Simulation summary

G0W0 from HSE06 predicts that LiZrIrSn (space group F$\bar{4}$3m) (start: HSE06) has a lowest direct HSE06+G0W0 bandgap of 2.53 eV and an E$_g$^dir − E$_g$ (HSE06+G0W0) of 0.48 eV. G0W0 from HSE06 predicts that Rb$_2$OsO$_2$Br$_4$ (space group I4/mmm) has a lowest direct HSE06+G0W0 bandgap of 4.27 eV and an E$_g$^dir − E$_g$ (HSE06+G0W0) of 0.00 eV. G0W0 from HSE06 predicts that Cs$_2$PtC$_2$ (space group P$\bar{3}$m1) (start: HSE06) has a lowest direct HSE06+G0W0 bandgap of 2.55 eV and an E$_g$^dir − E$_g$ (HSE06+G0W0) of 0.00 eV. G0W0 from HSE06 gives K2PdBrF3 (space group Amm2) a lowest direct HSE06+G0W0 bandgap of 4.75 eV and an E$_g$^dir − E$_g$ (HSE06+G0W0) of 0.01 eV. G0W0 from HSE06 predicts that CaO$_2$ (space group Immm) (start: HSE06) has a lowest direct HSE06+G0W0 bandgap of 6.67 eV and an E$_g$^dir − E$_g$ (HSE06+G0W0) of 0.57 eV. G0W0 from HSE06 gives Rb$_2$AgVS$_4$ (space group Fddd) (start: HSE06) a lowest direct HSE06+G0W0 bandgap of 3.06 eV and an E$_g$^dir − E$_g$ (HSE06+G0W0) of 0.14 eV. G0W0 from HSE06 predicts that BaH$_2$ (space group P4$_2$/mnm) (start: HSE06) has a lowest direct HSE06+G0W0 bandgap of 4.64 eV and an E$_g$^dir − E$_g$ (HSE06+G0W0) of 0.00 eV. G0W0 from HSE06 predicts that KIrTlH$_7$ (space group Cm) (start: HSE06) has a lowest direct HSE06+G0W0 bandgap of 4.84 eV and an E$_g$^dir − E$_g$ (HSE06+G0W0) of 0.06 eV. G0W0 from HSE06 gives Li$_4$O(O$_2$) (space group R$\bar{3}$m) a lowest direct HSE06+G0W0 bandgap of 7.68 eV and an E$_g$^dir − E$_g$ (HSE06+G0W0) of 0.00 eV. G0W0 from HSE06 gives Ba$_4$(Se$_2$)(HF$_2$)$_2$F$_4$ (space group P$\bar{1}$) a lowest direct HSE06+G0W0 bandgap of 4.53 eV and an E$_g$^dir − E$_g$ (HSE06+G0W0) of 0.00 eV. G0W0 from HSE06 predicts that Li$_6$NBr$_3$ (space group I4/m) has a lowest direct HSE06+G0W0 bandgap of 4.73 eV and an E$_g$^dir − E$_g$ (HSE06+G0W0) of 0.12 eV. G0W0 from HSE06 gives Ba$_4$(Se$_2$)(SeH)$_2$F$_4$ (space group I4/mmm) a lowest direct HSE06+G0W0 bandgap of 4.00 eV and an E$_g$^dir − E$_g$ (HSE06+G0W0) of 0.00 eV.